First-principles data

scalar-relativistic PBE0 predicts that an isolated pair of neutral Ca and Y atoms (lowest electronic state found, head-on collision, by centre-of-mass energy) (remark: not checked against measurements) has a distance of closest approach at 1000 eV of 0.560 Å and a distance of closest approach at 3000 eV of 0.384 Å.
scalar-relativistic r²SCAN gives an isolated pair of neutral B and W atoms (lowest electronic state found, head-on collision, by centre-of-mass energy) (remark: not checked against measurements; lacks spin-orbit coupling, which matters here) a distance of closest approach at 1 eV of 1.455 Å, a distance of closest approach at 3 eV of 1.387 Å, a distance of closest approach at 10 eV of 1.243 Å, a distance of closest approach at 30 eV of 1.050 Å, a distance of closest approach at 100 eV of 0.819 Å and a distance of closest approach at 300 eV of 0.613 Å.